Task: estimate the r2SCAN+rVV10 result for non-crystalline silicon boron aluminum barium oxide (Si$_{0.59}$B$_{0.29}$Al$_{0.07}$Ba$_{0.05}$O$_{1.77}$) (remark: a learned potential made the glass).
Answer: mean Born charge of Al 2.68 e, mean Born charge of B 2.20 e, mean Born charge of Ba 2.54 e, mean Born charge of O -1.61 e and mean Born charge of Si 3.21 e

Q: What does r2SCAN+rVV10 give for non-crystalline niobium tellurium oxide (Nb$_{0.71}$Te$_{0.29}$O$_{2.355}$) (remark: a learned potential made the glass)?
A: The mean Born charge of Nb is 6.27 e, the mean Born charge of O is -2.46 e and the mean Born charge of Te is 4.66 e.